DFT results

* Ru5Al2 (R-3m): DFT (LDA) calculated energy band gap 0.00 eV
* HPbSeCl (C2/m): DD-r2SCANH+SOC calculated energy band gap 2.73 eV